Compound & Space group & Case & Functional & Net spin moment of the cell [μB] & Largest spin moment on one atom [μB] \\
\hline
Ba2WO5 & Pnma & Sc substituting for W, 1 in 4 & r²SCAN & 3 & 0.861 \\
monoclinic calcium metavanadate & C2/m, no. 12 & Pb-for-vanadium substitution (Pb_{V}), site fraction 1/6 & r²SCAN & 1 & 0.876 \\